Simulation summary

When one additional N atom incorporated in an amorphous W₄N matrix (in one cell, at the highest saddle of the easiest endless path, with nearby atoms W 1.91, W 1.96, W 2.03, W 2.17 Å away) is calculated with r²SCAN (remark: a learned potential made the glass; no mode is imaginary here, as the unstable one also moves the host), the frequency of the lowest of three localized N vibrations with the host held fixed is 483 1/cm, the N local vibrational mode (LVM) frequency (middle of three, fixed host) is 670 1/cm and the ω_max of the three N vibrational modes in the frozen-host approximation is 779 1/cm.
When the transition state for diffusion of N into the Al/Ni-terminated NiAl(110) surface (the most weakly bound atom of an adsorbed layer of 5.7 N atoms/nm² (4 per cell), with the others left on the surface, between its most stable site up to 2.15 Å deep and that 2.15 to 4.3 Å deep) is calculated with rev-vdW-DF2, the N vibrational frequency (lower of two transverse modes, frozen lattice) is 543 1/cm and the larger of the two nitrogen normal-mode frequencies transverse to the reaction path with the host immobilized is 684 1/cm.
When an interstitial N atom just below the stepped (211) surface of rhodium (N in its lowest-energy position at 2.15–4.3 Å depth, 1.4 atoms nm⁻²) is calculated with rev-vdW-DF2, the frequency ν of the softest of the three localized N modes with the host held fixed is 477 1/cm, the median of the three nitrogen vibration frequencies in the rigid-lattice approximation is 481 1/cm and the N vib. freq. (fixed host, max. of 3 modes) is 488 1/cm.
We ran rev-vdW-DF2 on subsurface interstitial N under the W(100) surface (1.2 N atoms/nm², most stable site up to 2.15 Å deep) and found that its frequency ν of the softest of the three localized N modes with the host held fixed is 403 1/cm, its median of the three nitrogen vibration frequencies in the rigid-lattice approximation is 412 1/cm and its N vib. freq. (fixed host, max. of 3 modes) is 783 1/cm.
When one additional N atom incorporated in an amorphous W₃₆Si₁₄N₅₀ matrix (in one cell, at the most stable site, with nearby atoms Si 1.77, W 2.09, W 2.29, W 2.32 Å away) is calculated with r²SCAN (remark: a learned potential made the glass), the frequency of the lowest of three localized N vibrations with the host held fixed is 426 1/cm, the N local vibrational mode (LVM) frequency (middle of three, fixed host) is 475 1/cm and the ω_max of the three N vibrational modes in the frozen-host approximation is 709 1/cm.
We ran rev-vdW-DF2 on N absorbed at a subsurface interstitial site of the Mo/Si-terminated tetragonal MoSi₂(110) surface (N coverage 9.3 atoms/nm² (5 per cell), most weakly bound atom at its most stable subsurface site within 2.15 Å of the surface, the rest staying adsorbed) (remark: the layer reconstructs the surface, and other reconstructions may be lower; a whole plane shifted sideways, so it may depend on the slab's size) and found that its frequency ν of the softest of the three localized N modes with the host held fixed is 446 1/cm, its median of the three nitrogen vibration frequencies in the rigid-lattice approximation is 536 1/cm and its N vib. freq. (fixed host, max. of 3 modes) is 713 1/cm.
When an extra N atom in amorphous Ru72B28 (in one cell, at the most stable site, with nearby atoms Ru 1.95, Ru 1.97, Ru 1.98, Ru 1.98, Ru 2.49 Å away) is calculated with r²SCAN (remark: a learned potential made the glass), the frequency of the lowest of three localized N vibrations with the host held fixed is 489 1/cm, the N local vibrational mode (LVM) frequency (middle of three, fixed host) is 547 1/cm and the ω_max of the three N vibrational modes in the frozen-host approximation is 701 1/cm.